According to r2SCAN meta-GGA, KAlF3 in Fm-3m, cubic has a total magnetic moment per atom of 0.00 Bohr magnetons per atom.

According to r2SCAN+U, MnCrTeO6 in Pc, monoclinic has a degree of spin polarisation of a current flowing in the best direction of 0.0 %, a maximal altermagnetic spin-splitting energy of 0.00 eV, an average altermagnetic spin splitting of 0.000 eV and an altermagnetic (AM) stabilisation energy ΔE = min(E_non-AM) − min(EAM) of -2.9 meV per magnetic atom.

According to r2SCAN meta-GGA, MnCo2Zn in Fm-3m, cubic has an elastic shear modulus of 83 GPa and a Young's modulus E of 210 GPa.

At the the learned potential PET-MAD, at its own relaxed structure and not DFT's level, Ba6Ru3Rh7In2 in P-3m1, trigonal shows a MLIP-relaxed volume of 21.40 Å³/atom, a MLFF-predicted E_form after MLFF relaxation of -0.071 eV per atom and a ΔE_MLIP vs. competing phases (all phases MLIP-relaxed) of 262 meV/atom.

According to r2SCAN meta-GGA, NbOCl2 in P2/c, monoclinic has an atomic volume of 21.4 Å³/atom.

According to PBEsol, harmonic, KAgF2 in I4_1/amd, tetragonal has a lowest zone-centre optic phonon wavenumber calculated with PBEsol (negative when imaginary) of 61 cm-1, an ω_max(Γ) (PBEsol, no NAC) of 311 cm-1, a min ωph(q) over cell-doubling q (PBEsol, < 0 if imaginary) of 43 cm-1, a largest imaginary phonon frequency from PBEsol (shown as negative, 0 if none) of 0 cm-1, an ω_max (PBEsol phonons) of 381 cm-1 and a mean vibrational frequency calculated with the PBEsol functional of 148 cm-1.

At the r2SCAN meta-GGA level, kröhnkite (Na2Cu(SO4)2·2H2O) (remark: the magnetic order is undecided) shows a largest atom-resolved magnetic moment of 0.73 μ_B, a magnetization of 0.06 T and a min(E_non-FM) − EFM of 0.0 meV per magnetic atom.

According to r2SCAN+U, Fe3V3O10 in P-1, triclinic has an enthalpy of formation of -2.10 eV per atom.